compound; symmetry; case; functional; remark; result
F/Si(100)-(2×1) (1 ML, one F per dimer atom); -; "C atom (in C2H6In; bonded to 3 H and In; one of 2 alike) of reacted InMe3 (split into C2H6FIn (with F from the slab, with no bond to the surface) and CH3 (on Si)), adsorption density 0.85 nm⁻²"; r²SCAN on r²SCAN+rVV10 geometries; other products may be lower; "ground-state Bader charge of C -0.34 e; final-state Bader charge of C, including the core-hole charge -1.22 e; adsorbate's uptake of Bader electrons in response to core ionisation (overstates the charge transfer) 0.12; initial-state C 1s CLS range over like atoms (max − min) 0.13 eV"
clean Ru(0001); -; "H2 adsorbed on a full inhibitor layer of butanal (bound by butanal → C4H7O* + ½ H2; 3.8 per nm²), supercell area 1.57 nm², p_gas = 10 Pa"; transition-state theory on optB88-vdW//r²SCAN+rVV10; "r2SCAN+rVV10 missed its lab check on layers' densities and losses; includes a rearrangement of the surface; the adsorbed molecule has a nearly broken bond"; log10 θ_eq of the intact molecule at 250 °C, neglecting reactions -9.8
Si0.5Ge0.5(100)-(2×1), with one H on each dimer atom; -; etch step (*Ge)2(*SiH)GeH + OH(g) → (*Ge)2(*SiH)Ge• + H2O(g) (OH• taking H), 1.22 nm² cell; HSE06-D3(BJ)//r²SCAN+rVV10; "its k-points omit Γ, so the gap may be too wide; one random arrangement of the alloy"; "computed E_g of the thin slab before reaction, surface states included 2.07 eV; highest occupied orbital energy of the initial slab on the absolute vacuum scale -5.27 eV; LUMO level of the slab before the etch step (E_vac = 0) -3.20 eV"
rutile-type TiO₂ with 6 Zr substituted for Ti per 8 formula units; -; one SQS realization, zero-stress geometry, s.g. Cm, axes in the parent rutile setting with a ≤ b; LDA; "not checked against measurements; undoped rutile TiO2 comes out much too soft; includes local shifts around the defects"; "mean Ti polar displacement ⟨u_a⟩ 0.089 Å; mean Ti polar displacement ⟨u_b⟩ 0.089 Å; mean Ti polar displacement ⟨u_c⟩ 0.006 Å"
(0001) surface of β-Si₃N₄ covered by 6.0 NH₂ and 6.0 NH per nm²; -; reaction N-H* + HfCl4 → N-HfCl3* + HCl (first ligand exchange), periodic surface cell, 1.50 nm²; rev-vdW-DF2//r²SCAN+rVV10; "r2SCAN+rVV10 missed its lab check on barriers; a lower path may exist"; "ΔE‡ measured from the infinitely separated reactants -0.20 eV; reverse barrier from an intermediate 0.73 eV"
cerium-doped HfO₂ in the polar Pca2_1 phase, Ce on 6.25% of cation sites; -; (001)-oriented film at -1% biaxial strain, single Hf₃₀Ce₂O₆₄ special quasirandom structure, lowest unconstrained polarization-switching path found for 32 formula units; GGA-PBEsol; not checked against measurements; ferroelectric switching barrier 36.4 meV per formula unit
loss of O⁺ from gas-phase SO(OH)⁺ leaving neutral S(OH); -; -; ωB97M-V//ωB97X-D3(BJ); "not checked against measurements; unsure, as CCSD(T) disagrees"; dissociation energy D_0 9.99 eV
reaction Al(CH3CH(CH2)CH3)2(N(CH3)2)* → Al(CH3CH(CH2)CH3)2* + N(CH3)2* on Al/Sc-terminated Al3Sc(111); -; -; harmonic transition-state theory on rev-vdW-DF2; this method missed its lab check on barriers; "log10 k_fwd (s⁻¹) at 200 °C 6.5; log10 k_fwd (s⁻¹) at 300 °C 7.7; log10 k_fwd (s⁻¹) at 400 °C 8.5; log₁₀(k_−1/s⁻¹), reverse step, per site with θ = 1 for each reacting adsorbate, T = 300 °C 7.8; log₁₀ of the surface reaction probability per collision from the gas phase at 300 °C 0.0"
amorphous oxide with a metal composition of In:Ga:Zn = 2:1:2; -; "O atom (bonded to 2 In, 1 Ga and 1 Zn; 2.86 Å from the defect) at interstitial H (charge -1; as a hydroxyl; nearest metals Ga at 2.5 Å, Ga at 2.6 Å, Zn at 2.7 Å, Zn at 2.7 Å and Zn at 3.0 Å)"; HSE06 on r²SCAN geometries; "such values missed their lab check; a learned potential made the glass; it may ionize in a larger cell; metals trap two of the electrons, and in HSE06 such forms are almost never as stable as charge +1; includes a lasting rearrangement of the glass"; C_Q (e²qQ/h) of ¹⁷O -1.78 MHz
a-HfO₂ with OH coverage of 6.7 nm⁻²; -; "surface Hf atom (bonded to 6 O, and to Cl of the adsorbate; 3.1 Å below the adsorbate-free surface's top heavy atom) beside the adsorbed product of the step O-H* + HfCl4 → O-HfCl3* + HCl, adsorption density 0.84 nm⁻²"; HSE06 ΔSCF on r²SCAN+rVV10 geometries; "its lab check passed, but had no case like this; one small patch, and a learned potential made the glass; its calibration, in a metal, may not carry over; the product may have lower forms; less sure for a transition metal in a compound"; Hf 4f7/2 core-level binding energy (CLBE, from the surface's pre-adsorption vacuum level, aligned to one measured peak) 21.07 eV
a-SiO₂ surface at a coverage of 4.1 OH/nm²; -; band of the antisymmetric C-H stretch of CH2 bonded to C and N (2 modes per cell) at the reacting site before the step O-H* + O-Hf(NEtMe)3* → (O)2Hf(NEtMe)2* + HNEtMe (earlier: Hf(NEtMe)4 binds at O-H and loses NEtMe as HNEtMe), supercell cross-section 1.5 nm²; GGA-PBEsol; "not checked against measurements; one small patch, and a learned potential made the glass"; IR intensity per cell with the field normal to the surface 9.3 km/mol
CN adsorbate on Si-terminated RhSi(011) with the MnP structure (lattice axes b < a < c); -; -; optB88-vdW//rev-vdW-DF2; the same calculation in rev-vdW-DF2 missed its lab check; formation energy w.r.t. CH₄(g) + NH₃(g) + H₂(g) 2.31 eV
Si2N2O on Si(001); -; "Si atom (bonded to 1 O at 1.64 Å and 3 N at 1.73 to 1.79 Å; 1.3 Å into the amorphous Si2N2O from the interface) in a stack"; HSE06 ΔSCF; "atoms' shifts narrowly missed their lab check; one small model of the interface; the frozen core made Si's shifts 12% too large in test molecules; includes this model's interface dipole"; silicon 2p binding energy minus its average over the interior of the Si layer 2.83 eV
the reaction CH3N* → CH3* + N* on Ni(111); -; -; optB88-vdW//rev-vdW-DF2; not checked against measurements; ΔE_rxn (species adsorbed separately) 0.50 eV
gaseous RhCl2(NH2); -; name: amidodichlororhodium; r²SCAN-D4//ωB97X-D3(BJ); a ground state's spin is unsure; E_el(S = 1) − E_el(S = 0) 0.01 eV
a-InGaZnO₄ at a low density of 4.75 g/cm³; -; O atom (bonded to 2 In and 1 Ga at 1.86 to 2.11 Å), defect-free, melt-quenched sample 3; LAK on r²SCAN geometries; "such values missed their lab check; a learned potential made the glass"; C_Q (e²qQ/h) of ¹⁷O 4.35 MHz
single H₂ molecule in an interstitial position in amorphous In₂O₃; -; Fermi level at the bottom of the conduction band, with H₂ gas as the reference state; HISS; "a learned potential made the glass; not checked against measurements"; standard deviation σ of the defect formation energy over sites neighbouring voids for intact H₂ in the 0 charge state 0.07 eV
[Ni(CH₂N₅)(H₂O)₅]+ in water; -; "octahedral, triplet, ligand bound by 1 ring N; ligand, in any protonation state: 5-aminotetrazolate"; ωB97M-V/SMD//B3LYP-D4 with 12 explicit outer waters; -; net intrinsic atomic orbital charge of the outer-sphere water molecules 0.20 e
bond scission in adsorbed CH₂CH yielding CH₂C* + H* on the Ni/Si termination of NiSi(010) (Miller indices for b < a < c); -; -; optB88-vdW//rev-vdW-DF2; "the same calculation in rev-vdW-DF2 missed its lab check; the barrier may be too low, as DFT didn't follow the whole path"; reaction barrier measured from the adsorbed reactant 1.05 eV
Be-doped wurtzite Zn₀.₆₇Mg₀.₃₃O with Be on 16.7% of cation sites; -; cell and ions relaxed to zero stress, single Zn₂₄Mg₁₆Be₈O₄₈ SQS cell; r²SCAN+rVV10; not checked against measurements; "a 3.149 Å; c lattice parameter 5.006 Å"
gaseous RhH(SiH3)Cl3; -; -; ωB97M-V//ωB97X-D3(BJ); "a ground state's spin is unsure; a species has a lower, rearranged form"; triplet energy relative to the singlet state 29.5 kJ mol⁻¹
C substituting for Si at the coincidence interface of Si-terminated NiSi2(111) with Ti-terminated TiN(111); -; 0.88 nm² of interface per solute atom, surface cell ratio 7:12, relative rotation 10.9°, residual TiN strain -2.8% / -2.8%; RPBE; "the same calculation in r2SCAN missed its lab check; an idealized interface, with no sites tried inside the TiN; the conductor would break within itself first"; Rice-Wang change in work of separation per solute atom, solute on the TiN fracture surface (negative if embrittling) -0.86 eV
In₂Ca; P6₃/mmc; cell and coordinates from the r²SCAN meta-GGA; r²SCAN + spin-orbit coupling; -; average carrier speed at the Fermi level 6.21 ×10⁵ m/s
Pd(110) slab, initially bare, with Cl surface coverage of 4.7 atoms per square nanometre; -; 0.86 nm^2 surface supercell; r²SCAN+rVV10; "its electronic state is in doubt; r2SCAN+rVV10's magnetism here may be an artefact; this method missed its lab check on level shifts"; "work function Φ 5.96 eV; Φ(modified) − Φ(unmodified) 1.22 eV"
TiSi₂ (titanium disilicide); Cmcm; -; r²SCAN; not checked against measurements; bulk ballistic G/A along [001] (T = 300 K) 0.375 ×10¹⁵ S/m²
N-terminated rock-salt TaN(111) / MnP-type NiSi(010) junction; -; from bottom to top, interface supercell of 10:3 surface cells, strain no more than 1.7%, close-packed rows 7° off those of the crystal before; r²SCAN; an idealized interface; "interlayer spacing (between the lower TaN and the upper NiSi) 1.72 Å; shortest N–Si distance across the lower TaN/upper NiSi interface 1.77 Å; shortest N–Ni distance across the lower TaN/upper NiSi interface 1.90 Å; shortest Ta–Si distance across the lower TaN/upper NiSi interface 2.90 Å; shortest Ta–Ni distance across the lower TaN/upper NiSi interface 2.95 Å"
BH adsorbed on Rh(211); -; cell cross-section 1.07 nm^2; rev-vdW-DF2; -; "φ (coverage 11.2 nm⁻²) 5.49 eV; layer-averaged Bader charge of the adsorbates at a surface density of 11.2 nm⁻² 0.17 e; φ (coverage 16.9 nm⁻²) 5.20 eV; layer-averaged Bader charge of the adsorbates at a surface density of 16.9 nm⁻² 0.17 e; φ (coverage 18.7 nm⁻²) 5.12 eV; layer-averaged Bader charge of the adsorbates at a surface density of 18.7 nm⁻² 0.15 e"
the gas-phase dissociative electron attachment e⁻ + CF3CN → CF3C⁻ + N; -; parent molecule: trifluoroacetonitrile; ωB97M-V//ωB97X-D3(BJ); not checked against measurements; reaction threshold energy from thermochemistry at 0 K 6.68 eV
bare RuAl(110) surface; -; "surface Ru atom (bonded to 6 Al and 4 Ru, and to Cl of the adsorbate; 0.1 Å above the adsorbate-free surface's top heavy atom; one of 3 alike) beside intact adsorbed MoOCl4, adsorption density 1.00 nm⁻²"; r²SCAN on r²SCAN+rVV10 geometries; at best metastable, as a reacted form is lower; "ground-state Bader charge of Ru -1.59 e; final-state Bader charge of Ru, including the core-hole charge -1.45 e; initial-state Ru 3d5/2 CLS range over like atoms (max − min) 0.05 eV"
the reaction cyclo[C(CH2CH3)CH2CH2CH2CH]* → cyclo[C(CH2CH3)CH2CH2CHCH]* + H* on Si-terminated CoSi2(111); -; -; RPBE//rev-vdW-DF2; not checked against measurements; ΔE_rxn (species adsorbed separately) 0.03 eV
α-Al2O3; R-3c; C on Al's site next to N on O's site, charge -1, spin 1/2, about C1 symmetry, nucleus: Al with 5 O at 1.87 to 1.99 Å and 1 N at 2.01 Å, 2.87 Å from the atom with the most spin; HSE; "this charge is never the stable one; the isotropic part lacks core polarization"; "isotropic ²⁷Al HFCC 38.9 MHz; axial hyperfine coupling constant b of ²⁷Al with A∥ = a + 2b 3.04 MHz"
one Y atom on free-standing monolayer h-BN with a single B vacancy; -; -; HSE06+rVV10 on r²SCAN+rVV10 geometries; the same calculation in r2SCAN+rVV10 missed its lab check; "E_b at the lowest-energy site, relative to the free atom (positive = bound) 11.79 eV; transition-state energy for penetration relative to the free atom -8.46 eV; energy change from an adatom on the pristine sheet to the most stable site -11.27 eV; energy difference between the penetration transition state and an adatom on the pristine sheet, positive if the transition state is higher -7.93 eV"